Calculated properties

Mg2Sc2Pt3 (R-3m), neutral Sc_Pt (14-fold site), 49-atom cell by r2SCAN+SOC => DOS near EF (about ±0.4 eV) 0.457 states/eV per atom
KInSbH(11-20) surface (R3m), 11.3 Å film by PBEsol => specific surface energy 0.40 J/m^2
Pt5Zn(101) surface (P4/mmm), 10.7 Å film by vdW-DF3-opt2 => calculated Eg 0.00 eV
LaCu7O12 (Im-3), neutral La_Cu (4-fold site), 40-atom cell, from the pure elements by PBEsol => energy of formation -5.32 eV
MgSc2Au2 (P4/mbm) by HSE06 => DOS near EF (about ±0.2 eV) 0.536 states/eV per atom
Ta15Ru (Pm-3m), neutral V_Ta (site 2 of 4), 32-atom cell by HSE03 => DOS near EF (about ±0.4 eV) 0.983 states/eV per atom
Ti4GeSi (P4/mcc) by PBEsol => V/N 15.5 Å³ per atom
CdZnS2 (P-4m2), neutral Cd vacancy, 32-atom cell by DD-RSH-CAM (remark: doubtful) => calculated max. energy gap near EF 2.542 eV, net spin magnetic moment per cell 0.000 Bohr magnetons, maximum site-projected spin moment 0.075 Bohr magnetons
CuSiF6 (P-1), O_F (site 1 of 3), 4.17% O by HSE06 => calculated max. energy gap near EF 3.805 eV, calculated HOMO-LUMO energy gap ΔEHL 3.805 eV, net spin magnetic moment per cell 5 Bohr magnetons, maximum site-projected spin moment 0.875 Bohr magnetons
Ti2InN (P63/mmc), Pd substituting for Ti, 1 in 16 by PET-OMat-S (machine-learned potential) => substitutional energy 2.11 eV
YRu2Ga2B (P4/mmm), neutral Ru_Ga, 24-atom cell by r2SCAN+D3(BJ)+SOC => DOS near EF (about ±0.4 eV) 0.443 states/eV per atom
V3Cr3Mn2 (Pmmm), Co_Cr (next to 2 Cr and 6 V), 1 in 12 by PBEsol => DOS near EF (about ±0.4 eV) 0.702 states/eV per atom, spin polarisation of the electronic states near the Fermi level 2.93 %, net spin magnetic moment per cell 0.305 Bohr magnetons, maximum site-projected spin moment 0.342 Bohr magnetons